Sc4HfAl2 in No. 166, (0001)-oriented surface, 7.3 Å film by optB88-vdW → density of electronic states g(E) within roughly 0.2 eV on either side of the Fermi level 1.639 states/eV per atom
φ-Mn3Al10 by GGA-PBEsol → density of electronic states g(E) within roughly 0.4 eV on either side of the Fermi level 0.520 states/eV per atom, spin polarization near the Fermi level 8.33 %, largest atomic spin magnetic moment 0.751 μB